We ran HSE on a substitutional Ta impurity at the Hf site neighboring a substitutional Zr impurity at the Hf site in o-hafnium(IV) oxide (space group #29) (charge 0, spin 1/2, about C1 symmetry, nucleus: Hf with 7 O at 2.04 to 2.25 Å, 3.52 Å from the atom with the most spin) (remark: hardly checked against measurements for such a metal; the electron may be partly the host's own; the isotropic part lacks core polarization) and found that its Hf-177 isotropic HFCC is 10.2 MHz and its dipolar ¹⁷⁷Hf hyperfine coupling constant T (A∥ = a_iso + 2T) is -0.30 MHz.